[rev-vdW-DF2] SiBiSe3 in #148: lowest optical phonon frequency at Γ (imaginary shown as negative) = 31.17 cm-1
[SevenNet-l3i5 (machine-learned potential)] ScZrAl in P4/nmm: mean atomic volume = 21.2 A^3/atom
[DFT-PBEsol] NaGaGe in #194: lowest optical phonon frequency at Γ (imaginary shown as negative) = -30.21 cm-1
[DFT (r2SCAN)] SrZn2F6 in P-31m, -1% uniaxial strain along [1-100]: strain energy Es = 0.263 meV per atom, uniaxial stress (+ tensile, − compressive) = -0.593 GPa